Calculated properties

Within DD-r2SCAN, the H–H complex (H_i–H_i) in monoclinic hafnium oxide in P2_1/c, monoclinic (net magnetization 1 μB (q = +1), 0 μB (q = 0), metastable geometry for q = 0) (remark: one charge is never the lowest (negative U); a lower electronic state was found; such values missed their lab check) is found to have a vertical defect-to-conduction-band transition energy, initial charge 0 of 1.39 eV.